Calculations on ordered PbS0.25Se0.25Te0.5 [Pmm2] with PET-OMAD-S (machine-learned potential) yield an energy relative to the Pmmm order of -30.21 meV/atom. Calculations on the yttrium silver silicide YAg2Si2 [I4/mmm] with DFT-PBEsol yield a bulk modulus of 113 GPa.